Simulation summary

## SiH<sub>2</sub>Cl<sub>2</sub>* → SiHCl<sub>2</sub>* + H* on Co/Si-terminated CoSi(100) with 1.9 (Cp) per nm² already adsorbed, cell cross-section 1.56 nm^2
rev-vdW-DF2 results
remark: this method missed its lab check on clean surfaces' barriers; the clean surface's value is doubtful; the clean surface's cell may differ in width
E<sub>TS</sub>(covered) − E<sub>TS</sub>(clean), both relative to the gas phase: -0.25 eV

## reaction Ru(Me-amd)2(CO)2* → Ru(Me-amd)2(CO)* + CO* on Ru(0001) precovered with 5.0 H per nm², 1.59 nm² cell, Me-amd: N,N'-dimethylacetamidinate
r2SCAN+rVV10//rev-vdW-DF2 results
remark: the same calculation in rev-vdW-DF2 missed its lab check on clean surfaces' barriers; the search may have missed a lower arrangement of the layer; the clean surface was searched harder than the layer
E<sub>TS</sub>(covered) − E<sub>TS</sub>(clean), both relative to the gas phase: 0.16 eV

## reaction of adsorbed Ir(CH<sub>2</sub>CHCH<sub>2</sub>)<sub>3</sub> with adsorbed O to give adsorbed Ir(CH<sub>2</sub>CHCH<sub>2</sub>)<sub>2</sub>(CH<sub>2</sub>CCH<sub>2</sub>) and adsorbed OH on Ir(111) pre-covered with 7.4 O atoms per nm², cell cross-section 1.61 nm^2
rev-vdW-DF2 results
remark: this method missed its lab check on clean surfaces' barriers; the barrier may be too low, as DFT didn't follow the whole path; it binds differently on the clean surface; the clean surface's cell may differ in width
E<sub>TS</sub>(covered) − E<sub>TS</sub>(clean), both relative to the gas phase: 0.21 eV

## bond-breaking step HCOOH* → COOH* + hydrogen adatom on molybdenum (110) with a preadsorbed C<sub>6</sub>H<sub>6</sub> density of 1.7 nm⁻², cell cross-section 1.75 nm^2
optB88-vdW//rev-vdW-DF2 results
remark: the same calculation in rev-vdW-DF2 missed its lab check on clean surfaces' barriers; the barrier may be too high, as the path starts above the reactants' lowest state; the clean surface's cell may differ in width
E<sub>TS</sub>(covered) − E<sub>TS</sub>(clean), both relative to the gas phase: -0.08 eV

## dissociation of adsorbed Si<sub>3</sub>H<sub>8</sub> into adsorbed SiH<sub>3</sub>SiH<sub>2</sub> and SiH<sub>3</sub> on Ni/Si-terminated NiSi(111) with 0.6 1,4-diisopropyl-1,4-diazabutadiene (iPr-dad) per nm² already adsorbed, 1.54 nm² cell, iPr-dad: 1,4-diisopropyl-1,4-diazabutadiene
optB88-vdW//rev-vdW-DF2 results
remark: the same calculation in rev-vdW-DF2 missed its lab check on clean surfaces' barriers; a lower path, on which other bonds change too, may exist; the clean surface's value is doubtful; the clean surface's cell may differ in width
E<sub>TS</sub>(covered) − E<sub>TS</sub>(clean), both relative to the gas phase: -0.13 eV

## SiH<sub>2</sub>Cl–H bond-breaking step SiH<sub>3</sub>Cl* → SiH<sub>2</sub>Cl* + H* on Si-terminated NbSi<sub>2</sub>(10-12) with 3.9 N(CH<sub>3</sub>)<sub>2</sub> nm⁻² preadsorbed, cell cross-section 1.53 nm^2
r2SCAN+rVV10//rev-vdW-DF2 results
remark: the same calculation in rev-vdW-DF2 missed its lab check on clean surfaces' barriers; the layer rearranges into a higher form than its reference, and a lower one may exist; it binds differently on the clean surface
E<sub>TS</sub>(covered) − E<sub>TS</sub>(clean), both relative to the gas phase: 0.85 eV

## the reaction Rh(CH2CHCH2)3* → Rh(CH2CHCH2)2(CH2CHCH)* + H* on Rh(111) precovered with 1.9 CH2CHCH2 per nm², 1.57 nm² cell
rev-vdW-DF2 results
remark: this method missed its lab check on clean surfaces' barriers; the barrier may be far too high, as the path may not begin at the reactant's lowest pose; the clean surface was searched harder than the layer
E<sub>TS</sub>(covered) − E<sub>TS</sub>(clean), both relative to the gas phase: 0.17 eV

## reaction MoH2Cp2* → MoH2(Cp)* + (Cp)* on Si-terminated tetragonal MoSi2(112) precovered with 7.3 H per nm², cell cross-section 1.65 nm^2
rev-vdW-DF2 results
remark: this method missed its lab check on clean surfaces' barriers; the surface itself rearranges; the layer rearranges into a higher form than its reference, and a lower one may exist; DFT didn't follow the whole path; the clean surface's value is doubtful
E<sub>TS</sub>(covered) − E<sub>TS</sub>(clean), both relative to the gas phase: 1.00 eV